Calculated properties

| Compound | Symmetry | Method | B_R (300 K, r2SCAN) [GPa] |
|---|---|---|---|
| BaSi4O9 | P321, trigonal | r2SCAN, Reuss's bound at 300 K | 118.0 |